tetragonal ScRhIn5 (P4/mmm, tetragonal), Nb on the Sc site, 1 in 4 | DFT-PBEsol | substitution energy E_sub 2.12 eV